DFT results

[PBEsol on r2SCAN+rVV10 geometries] a shorted capacitor of wurtzite AlN (0001) between CoSi2(110) electrodes, 8 cation planes thick, fluorite-type CoSi2 strained to fit the film, abrupt single-domain model (remark: the same calculation in HSE06 missed its lab check): n-type SBH (polarization away from the interface) = 1.36 eV, Φn (P pointing toward the interface) = 2.38 eV, φBp at the interface where P points from the electrode into the film = 2.89 eV, hole Schottky barrier height with polarization pointing toward the interface = 1.87 eV
[HSE06 band edges on the r2SCAN+rVV10 line-up] a shorted capacitor of polar (Pca21) Hf0.5Zr0.5O2 (111) between Si-ended CoSi2(111) electrodes, 6 cation planes thick, ordered alloy, fluorite-type CoSi2 strained to fit the film, abrupt single-domain model, polarization counted from cubic fluorite (remark: this method missed its lab check): n-type SBH (polarization away from the interface) = 1.91 eV, Φn (P pointing toward the interface) = 1.91 eV, φBp at the interface where P points from the electrode into the film = 3.87 eV, hole Schottky barrier height with polarization pointing toward the interface = 3.87 eV
[HSE06 band edges on the r2SCAN+rVV10 line-up] tetragonal (P4mm) BaTiO3(001) sandwiched between short-circuited Al(001) electrodes, 16 cation planes thick, ending in TiO2 below and BaO above, fcc Al strained to fit the film, abrupt single-domain model, polarized away from the top interface (remark: this method missed its lab check; an electrode reconstructed; carriers spilled into the film in r2SCAN+rVV10, so barriers and fields reflect a pinned band edge, not the interface): n-type SBH (polarization away from the interface) = -0.02 eV, Φn (P pointing toward the interface) = 0.27 eV, φBp at the interface where P points from the electrode into the film = 3.34 eV, hole Schottky barrier height with polarization pointing toward the interface = 3.05 eV
[PBEsol on r2SCAN+rVV10 geometries] a shorted capacitor of tetragonal (P4mm) KNbO3 (001) between Ru-ended RuAl(001) electrodes, 17 cation planes thick, ending in KO, CsCl-type RuAl strained to fit the film, abrupt single-domain model (remark: the same calculation in HSE06 missed its lab check; the electrode is strained by up to 5.8%; sensitive to the k-mesh; carriers spilled into the film in r2SCAN+rVV10, so barriers and fields reflect a pinned band edge, not the interface): n-type SBH (polarization away from the interface) = 0.03 eV, Φn (P pointing toward the interface) = -0.36 eV, φBp at the interface where P points from the electrode into the film = 1.52 eV, hole Schottky barrier height with polarization pointing toward the interface = 1.91 eV
[PBEsol with a finer k-mesh on r2SCAN+rVV10 geometries] hexagonal wurtzite GaN(0001) slab between the Zr-terminated (111) surfaces of two ZrN electrodes shorted together, MFM stack with abrupt interfaces, single-domain FE of 8 cation layers, rock-salt-phase ZrN strained to the FE lattice (remark: the same calculation in HSE06 missed its lab check; carriers spilled into the film in r2SCAN+rVV10, so barriers and fields reflect a pinned band edge, not the interface; in GaN, electron barriers came out too high and hole barriers too low): n-type SBH (polarization away from the interface) = -0.89 eV, Φn (P pointing toward the interface) = 0.57 eV, φBp at the interface where P points from the electrode into the film = 2.76 eV, hole Schottky barrier height with polarization pointing toward the interface = 1.30 eV
[HSE06 band edges on the r2SCAN+rVV10 line-up] tetragonal (P4mm) PbTiO3(001) sandwiched between SrO-terminated SrRuO3(001) electrodes under short-circuit conditions, 17 cation planes thick, ending in TiO2, cubic perovskite SrRuO3 strained to fit the film, abrupt single-domain model, with Sn in place of all the outermost cations at its top interface, polarized toward the top interface (remark: this method missed its lab check; sensitive to spin; a band edge is near the Fermi level in r2SCAN+rVV10, so carriers may spill into the film): n-type SBH (polarization away from the interface) = 1.78 eV, Φn (P pointing toward the interface) = 0.52 eV, φBp at the interface where P points from the electrode into the film = 1.02 eV, hole Schottky barrier height with polarization pointing toward the interface = 2.28 eV
[PBEsol with a finer k-mesh on r2SCAN+rVV10 geometries] a shorted capacitor of wurtzite AlN (0001) between Pt(111) electrodes, 10 cation planes thick, fcc Pt strained to fit the film, abrupt single-domain model (remark: the same calculation in HSE06 missed its lab check; an electrode reconstructed): n-type SBH (polarization away from the interface) = 2.97 eV, Φn (P pointing toward the interface) = 3.01 eV, φBp at the interface where P points from the electrode into the film = 1.26 eV, hole Schottky barrier height with polarization pointing toward the interface = 1.21 eV
[LDA on r2SCAN+rVV10 geometries] short-circuited Pt(111)/wurtzite Al0.67Sc0.33N(0001)/Pt(111) capacitor, 8 cation planes thick, ordered alloy with zigzag chains of the rarer cation, fcc Pt strained to fit the film, abrupt single-domain model, with 1/3 N removed for each outermost cation at its top interface, polarized toward the top interface (remark: the same calculation in HSE06 missed its lab check; a band edge may be pinned at the Fermi level): n-type SBH (polarization away from the interface) = 1.31 eV, Φn (P pointing toward the interface) = 0.06 eV, φBp at the interface where P points from the electrode into the film = 1.09 eV, hole Schottky barrier height with polarization pointing toward the interface = 2.34 eV